1. bunsenite (NiO): LDA+U (remark: not the ground state) calculated bandgap 1.58 eV [experiment: band gap = 3.7 eV (rock salt)]
2. ScInAl<sub>2</sub>O<sub>6</sub> (P-3m1): r2SCAN+rVV10 calculated bandgap 3.65 eV
3. CaAg<sub>2</sub>Te<sub>2</sub> (P-3m1), at the lattice parameters of SrAg<sub>2</sub>Te<sub>2</sub>: r2SCANh calculated bandgap 1.85 eV
4. Ba2AlBiO6 (Fm-3m): DFT-HSE06 calculated bandgap 1.38 eV
5. LaMn<sub>2</sub>Ge<sub>2</sub>N (Cmmm), biaxial ε<sub>∥</sub> = -2%, (001) plane: DFT-HSE06 calculated bandgap 0.00 eV
6. B3 MgSe: evGW0@PBEsol calculated bandgap 4.20 eV [experiment: band gap = 4.0 eV (zincblende)]
7. MgCd<sub>2</sub>Se<sub>2</sub>Te (Cm), at the lattice parameters of MgZn<sub>2</sub>Se<sub>2</sub>Te: WC calculated bandgap 1.39 eV
8. La4CuAl (P4/mmm): rev-vdW-DF2 calculated bandgap 0.00 eV